First-principles data

Within DFT (r2SCAN), Ni14PtSn (Amm2) is found to have an energy of formation of 0.02 eV per atom.